DFT results

NiZrGe4 (space group #123), -1% biaxial strain in the (001) plane
functional: LDA
density of states N(E) averaged over approximately E_F ± 0.2 eV: 0.443 states/eV per atom

TaMoN (space group P4/nmm), -1% uniaxial strain along [001]
functional: r²SCAN
density of states N(E) averaged over approximately E_F ± 0.2 eV: 0.264 states/eV per atom
E_strain: 1.847 meV atom⁻¹
uniaxial stress σ (positive in tension): -4.565 GPa

Ga2Hf3 (space group #127), +1% biaxial strain in the (001) plane
functional: HSE06
density of states N(E) averaged over approximately E_F ± 0.2 eV: 0.812 states/eV per atom
E_strain: 1.071 meV atom⁻¹
mean in-plane stress σ_∥ (positive = tensile): 0.126 GPa

CuTiB (space group #63)
functional: AM05
density of states N(E) averaged over approximately E_F ± 0.2 eV: 0.361 states/eV per atom

NiCo4Pd (space group P3m1)
functional: r²SCAN
density of states N(E) averaged over approximately E_F ± 0.2 eV: 0.699 states/eV per atom
spin polarization P close to the Fermi level: -59.99 %
largest on-site spin moment: 1.968 Bohr magnetons

C15 Ir2Sc, on the lattice of UIr2
functional: PBEsol+D3(BJ)
density of states N(E) averaged over approximately E_F ± 0.2 eV: 0.732 states/eV per atom
G_Hill: 105.1 GPa
isotropic Young's modulus in the Voigt–Reuss–Hill (VRH) scheme: 270.4 GPa
c11: 312.9 GPa
c12: 158.8 GPa
c44: 129.5 GPa

L12 TiIr3 (space group Pm-3m), at 8 GPa
functional: HISS
density of states N(E) averaged over approximately E_F ± 0.2 eV: 0.400 states/eV per atom
avg. Fermi velocity v_F: 6.358 10⁵ m/s

CuBa2Cl6 (space group #139)
functional: PBEsol
density of states N(E) averaged over approximately E_F ± 0.2 eV: 0.330 states/eV per atom

AlNi4Hf2Mg (space group #164), +1% biaxial strain in the (10-10) plane, other dimensions held
functional: r²SCAN
density of states N(E) averaged over approximately E_F ± 0.2 eV: 0.597 states/eV per atom
E_strain: 2.787 meV atom⁻¹
mean in-plane stress σ_∥ (positive = tensile): 3.246 GPa

BaCu2P2 (space group P4/nmm), +1.5% biaxial strain in the (001) plane
functional: MS-B86bl
density of states N(E) averaged over approximately E_F ± 0.2 eV: 0.396 states/eV per atom

Hf5Pd3 (space group P4/mmm)
functional: r²SCAN
density of states N(E) averaged over approximately E_F ± 0.2 eV: 0.717 states/eV per atom

Pt2Se3 (space group R-3m)
functional: TM
density of states N(E) averaged over approximately E_F ± 0.2 eV: 0.507 states/eV per atom

ZnCo6Ge (space group #123), no spin
functional: rev-vdW-DF2
density of states N(E) averaged over approximately E_F ± 0.2 eV: 2.200 states/eV per atom

RhPbF6 (space group #148), on the lattice of SnRhF6
functional: LDA
density of states N(E) averaged over approximately E_F ± 0.2 eV: 0.829 states/eV per atom
spin polarization P close to the Fermi level: -58.90 %
largest on-site spin moment: 0.501 Bohr magnetons

MgCu2-type Ni2Pu
functional: r²SCAN
remark: doubtful: the average over energy may be far from the value at the Fermi level itself, and can even change the other way
density of states N(E) averaged over approximately E_F ± 0.2 eV: 1.402 states/eV per atom

NiCo2Mo3Si3 (space group #156), +2% uniaxial strain along [1-100]
functional: AM05
density of states N(E) averaged over approximately E_F ± 0.2 eV: 0.606 states/eV per atom

Nb4Mo3Ni2 (space group P-3m1), -0.75% uniaxial strain along [1-100]
functional: LDA
density of states N(E) averaged over approximately E_F ± 0.2 eV: 1.111 states/eV per atom

GaNiCoTa (space group #216)
functional: MS2
remark: doubtful: a missing or small moment may come from starting with too little spin, or none
density of states N(E) averaged over approximately E_F ± 0.2 eV: 0.966 states/eV per atom
avg. Fermi velocity v_F: 2.152 10⁵ m/s

Pd3Ni4 (space group #139)
functional: HSE06
density of states N(E) averaged over approximately E_F ± 0.2 eV: 0.386 states/eV per atom
spin polarization P close to the Fermi level: -43.10 %
largest on-site spin moment: 1.051 Bohr magnetons

Hf5ZrZn2O2 (space group Amm2), at 16 GPa
functional: rev-vdW-DF2
density of states N(E) averaged over approximately E_F ± 0.2 eV: 0.627 states/eV per atom

ScRuZn5 (space group P4/mmm), +1.2% biaxial strain in the (001) plane
functional: PBEsol
density of states N(E) averaged over approximately E_F ± 0.2 eV: 0.610 states/eV per atom
E_strain: 0.879 meV atom⁻¹
mean in-plane stress σ_∥ (positive = tensile): 0.677 GPa

In2Ni2Na (space group #12), on the lattice of SrNi2In2
functional: HSE06
density of states N(E) averaged over approximately E_F ± 0.2 eV: 0.412 states/eV per atom
G_Hill: 19.27 GPa
isotropic Young's modulus in the Voigt–Reuss–Hill (VRH) scheme: 48.93 GPa
ν_VRH: 0.270
v_L (polycrystal): 3.264 km/s
transverse wave speed c_T in a polycrystalline solid: 1.834 km/s

Ta5Sc (space group #8), at 1 GPa
functional: optB88-vdW
density of states N(E) averaged over approximately E_F ± 0.2 eV: 1.118 states/eV per atom

SbTe (space group Fm-3m), on the lattice of AsTe
functional: v2-sregTM
density of states N(E) averaged over approximately E_F ± 0.2 eV: 0.498 states/eV per atom
avg. Fermi velocity v_F: 15.41 10⁵ m/s

Ag3Co4Ir (space group #156)
functional: r²SCAN
density of states N(E) averaged over approximately E_F ± 0.2 eV: 0.694 states/eV per atom
spin polarization P close to the Fermi level: -47.76 %
largest on-site spin moment: 1.975 Bohr magnetons

L12 Pt3V
functional: r2SCAN+SOC
density of states N(E) averaged over approximately E_F ± 0.2 eV: 0.934 states/eV per atom
largest on-site spin moment: 1.679 Bohr magnetons
maximum magnitude of the site-projected orbital moment: 0.051 Bohr magnetons
expt.: Pt3V (phase not stated): ordered moment 1 μB (for V, 1.7 K, atomically ordered)

rock-salt gallium monophosphide
functional: HSE06
density of states N(E) averaged over approximately E_F ± 0.2 eV: 0.466 states/eV per atom
avg. Fermi velocity v_F: 8.664 10⁵ m/s

In4NP2As (space group #25)
functional: PBEsol
density of states N(E) averaged over approximately E_F ± 0.2 eV: 0.034 states/eV per atom

Ag2Nb (space group #191), +1.12% shear strain between [0001] and [1-100]
functional: LDA
density of states N(E) averaged over approximately E_F ± 0.2 eV: 0.307 states/eV per atom
avg. Fermi velocity v_F: 5.151 10⁵ m/s
E_strain: 0.273 meV atom⁻¹
σ_shear: 0.478 GPa

TaTi2Se4Te2 (space group P3m1), +2% biaxial strain in the (0001) plane
functional: rev-vdW-DF2
remark: doubtful: the average over energy may be far from the value at the Fermi level itself, and can even change the other way
density of states N(E) averaged over approximately E_F ± 0.2 eV: 0.861 states/eV per atom

MoCr6Nb (space group #123), +3.38% shear strain between [100] and [001]
functional: r²SCAN
density of states N(E) averaged over approximately E_F ± 0.2 eV: 0.506 states/eV per atom
E_strain: 4.148 meV atom⁻¹
σ_shear: 3.002 GPa

Pt2TiS3Se3 (space group #156), -0.8% biaxial strain in the (0001) plane
functional: SOGGA
density of states N(E) averaged over approximately E_F ± 0.2 eV: 0.127 states/eV per atom